DFT results

harmonic transition-state theory on RPBE//rev-vdW-DF2 run on conversion of adsorbed CH3OH and adsorbed fluorine into adsorbed CH3O and adsorbed HF on Mo(110) (remark: a lower minimum lies just before the saddle) finished: log10 k_fwd (s⁻¹ per site, unit coverages) at 200 °C = 8.0, log10 k_fwd (s⁻¹ per site, unit coverages) at 300 °C = 8.9, log10 k_fwd (s⁻¹ per site, unit coverages) at 400 °C = 9.5
harmonic transition-state theory on optB88-vdW//rev-vdW-DF2 run on Langmuir–Hinshelwood step HCOOH* + O* → HCOO* + OH* on the (0001) surface of Ru precovered with 11.8 O per nm², slab cell with a surface area of 1.02 nm² (remark: the same calculation in rev-vdW-DF2 missed its lab check on clean surfaces' barriers) finished: log10 k_fwd (s⁻¹ per site, unit coverages) at 200 °C = 6.5, log10 k_fwd (s⁻¹ per site, unit coverages) at 300 °C = 7.4, log10 k_fwd (s⁻¹ per site, unit coverages) at 400 °C = 8.1, base-10 logarithm of the per-site reverse rate constant in s⁻¹ at 300 °C and unit coverages = 7.3